Q: What does DFT (r2SCAN) give for In3 Mg3 Ni1 Rh2 (P-62m)?
A: The d_NN(Ni–In) is 2.63 Å, the d_NN(Rh–In) is 2.76 Å and the d_NN(Mg–Rh) is 2.82 Å.

Task: estimate the DFT (r2SCAN) result for Mg3PdPt2 (Cmmm).
Answer: d_NN(Mg–Pt) 2.73 Å and d_NN(Mg–Pd) 2.74 Å

Q: What does r²SCAN+rVV10 give for C13H16AuCl3N2 (P-1)?
A: The d_NN(H–C) is 1.08 Å, the shortest C–C bond length is 1.35 Å, the d_NN(N–C) is 1.35 Å, the d_NN(C–Cl) is 1.77 Å, the d_NN(Au–C) is 1.97 Å and the d_NN(Au–Cl) is 2.31 Å.

Task: estimate the DFT (r2SCAN) result for Ba8 In4 N1 Sr1 (I4/m).
Answer: d_NN(Ba–N) 2.66 Å, d_NN(Sr–N) 2.92 Å and d_NN(Ba–In) 3.58 Å

Q: What does DFT (r2SCAN) give for Co1 Ir2 Rh9 (P4/mmm)?
A: The d_NN(Co–Rh) is 2.65 Å, the shortest Rh–Rh bond length is 2.65 Å and the d_NN(Rh–Ir) is 2.68 Å.

Q: What does DFT (r2SCAN) give for Co5 Fe1 In4 (P4/mmm)?
A: The d_NN(Fe–Co) is 2.52 Å and the d_NN(Co–In) is 2.67 Å.

Q: What does r²SCAN+rVV10 give for Br6 Na2 Pu1 Tl1 (R3)?
A: The d_NN(Pu–Br) is 2.88 Å, the d_NN(Na–Br) is 2.89 Å and the d_NN(Tl–Br) is 3.20 Å.

Q: What does r²SCAN+rVV10 give for Ba1 Mg1 Pd1 Sr1 (R3m)?
A: The d_NN(Mg–Pd) is 2.65 Å, the d_NN(Sr–Mg) is 3.39 Å and the d_NN(Ba–Pd) is 3.51 Å.

Q: What does r²SCAN+U give for Cu3 Ho1 O8 Pb2 Sr2 (P21/c)?
A: The d_NN(Cu–O) is 1.88 Å, the d_NN(Pb–O) is 2.16 Å, the d_NN(Ho–O) is 2.37 Å and the d_NN(Sr–O) is 2.65 Å.

Q: What does DFT (r2SCAN) give for Ca1 La1 Pd2 (Pmc21)?
A: The shortest Pd–Pd bond length is 2.86 Å, the d_NN(La–Pd) is 3.02 Å and the d_NN(Ca–Pd) is 3.05 Å.

Task: estimate the DFT (r2SCAN) result for Mn4Ni15Zn (P4/mmm).
Answer: shortest Ni–Ni bond length 2.49 Å, d_NN(Ni–Zn) 2.49 Å and d_NN(Mn–Ni) 2.50 Å

Q: What does DFT (r2SCAN) give for Tl3NbF8 (P63mc)?
A: The d_NN(Nb–F) is 1.95 Å and the d_NN(Tl–F) is 2.76 Å.

Task: estimate the DFT (r2SCAN) result for O9 P2 Ti2 (C2/m).
Answer: d_NN(P–O) 1.51 Å and d_NN(Ti–O) 1.85 Å

Q: What does DFT (r2SCAN) give for Ag3 F6 La1 (P21/c)?
A: The d_NN(Ag–F) is 2.24 Å and the d_NN(La–F) is 2.42 Å.

Q: What does r²SCAN+U give for Na3Cd2FeO6 (C2/m)?
A: The d_NN(Fe–O) is 1.90 Å, the d_NN(Cd–O) is 2.29 Å and the d_NN(Na–O) is 2.31 Å.

Q: What does r²SCAN+rVV10 give for C16H13Cl2P (P-1)?
A: The d_NN(C–H) is 1.08 Å, the shortest C–C bond length is 1.21 Å, the d_NN(C–P) is 1.82 Å and the d_NN(P–Cl) is 2.09 Å.